Computed values

cubic indium oxide, Re_In defect, ground-state configuration in each charge state / DD-r2SCAN (remark: the supercell may bias an open shell's anisotropy; not checked against measurements) / lowest diagonal component of the elastic dipole tensor in its principal axes, for charge state +2 and a Fermi level at the valence band edge (positive if it swells the crystal) -3.9 eV / middle principal elastic dipole moment at charge +2, Fermi level at VBM (sign convention: positive expands the crystal) -3.2 eV / most positive principal value of the elastic dipole tensor for charge state +2, Fermi level pinned at the VBM (positive for an expansive defect) -3.2 eV
adsorbed C2H4 on rutile TiO2(110) after fluorination to 5.2 terminal plus 5.2 bridging F per nm², non-dissociative adsorption, θ = 0.87 nm⁻² / r2SCAN+rVV10 (remark: the surface is metastable, as it has a lower form) / closest-contact distance between adsorbate C and surface Ti atoms not bonded to each other 4.02 Å / largest change in d(C–C) from the free to the adsorbed molecule 0.002 Å / largest-magnitude change in C-H bond length on adsorption (signed) 0.001 Å
zirconia [Pca21], Au_Zr defect / DD-RSH-CAM (remark: spin-orbit coupling matters here, and is left out; less sure for a partly filled d or f shell) / transition level ε(+1/0) measured from the VBM 1.82 eV / donor ionization energy (+1/0) 4.65 eV / acceptor ionization energy (0/-1) 2.10 eV / transition level ε(0/-1) measured down from the CBM 4.37 eV / transition level ε(-1/-2) measured from the VBM 3.24 eV / transition level ε(-1/-2) measured down from the CBM 3.23 eV
Hf5Ir3 [P63/mcm], r2SCAN structure / DFT (r2SCAN) / vF (Fermi-surface average) 2.46 ×10⁵ m/s
gaseous MoO(NH2)2⁻, doublet, anion of: diamidooxomolybdenum / ωB97X-D3(BJ) / q_Hirshfeld(Mo) 0.20 e / q_Hirshfeld(O) -0.51 e / charge on each amido ligand (Hirshfeld) -0.35 e / integrated spin density on the Mo atom (Hirshfeld partitioning) 0.94 / integrated spin density on the O atom (Hirshfeld partitioning) -0.03 / Hirshfeld spin population ρs of each NH₂ ligand 0.04
fluorinated (010)-oriented beta-phase Ga2O3, fluorine areal density 11.6×10¹⁴ cm⁻², ligand transfer F* + SiCl4 → Cl* + SiFCl3, which hands Cl to a top Ga atom (originally bonded to 3 F and 2 O), simulation cell with a 1.37 nm² cross-section parallel to the surface / r2SCAN+rVV10 (remark: the ligand ends on another atom; the surface is metastable, as it has a lower form) / Cl-Ga distance in the product between the atoms that were meant to bond 3.58 Å
rs-AlN with 12.5 cation% Zn and 12.5 cation% Zr, relaxed lattice parameters and positions (zero stress), one Al36Zn6Zr6N48 SQS, no configurational averaging / r2SCAN+rVV10 / effective CN of Al 5.8 / mean bond distance of Al to its bonded neighbours 2.046 Å / effective CN of Zr 5.8 / mean bond distance of Zr to its bonded neighbours 2.156 Å / effective CN of Zn 5.7 / mean bond distance of Zn to its bonded neighbours 2.154 Å
amorphous SiO2 with 4.1 Si-CH3 per nm², etch step (*O)2Si(CH3)2 + HF(g) + HF(g) → (*O)2SiF(CH3) + CH4(g) + HF(g) (HF replacing CH3, with a second HF as the proton's relay), at the Si that starts bonded to O at 1.64, O at 1.65, C at 1.84 and C at 1.85 Å, whose 1.85 Å bond breaks, 1.45 nm² cell / RPBE//r2SCAN+rVV10 (remark: not checked against measurements; one patch of a glass that a learned potential made; one site of one small amorphous model) / E_coads (both molecules before reaction, negative when bound) -0.42 eV / reaction energy from separated reactants to separated products at the most favorable site found -2.57 eV